Compound; Space group; Case; Method; Result
monoclinic CaGeI4; #12; -; r2SCAN+rVV10; calculated band-gap energy 2.59 eV
double perovskite Sr2VMoO6; -; -; HSE06 hybrid DFT; V/N 12.1 A^3/atom
tetragonal rubidium gold bromide Rb2AuBr; #123; -; r2SCAN meta-GGA; net magnetization 0.00 μ_B/atom
monoclinic NH4WCl4; #5; -; r2SCAN+rVV10; calculated minimum vertical gap between the valence and conduction bands 1.83 eV
hexagonal LiScSn intermetallic; #194; ISPIN = 1; r2SCAN meta-GGA; "G-modulus 51 GPa; elastic modulus (E) 121 GPa"
cubic Zr6PbBi intermetallic; #210; -; r2SCAN meta-GGA; "ρ 8.70 g/cc; E_compound − E_competing phases 34 meV per atom; cohesive energy 5.16 eV atom⁻¹; Fermi-level density of states 1.10 per eV per atom"
CsAuSb; Cmcm; -; r2SCAN meta-GGA; "ρ 6.35 g/cc; E_compound − E_competing phases -33 meV per atom; cohesive energy 2.78 eV atom⁻¹"
orthorhombic rubidium mercury bromide Rb2HgBr4; #55; -; HSE06 hybrid DFT; calculated band-gap energy 2.98 eV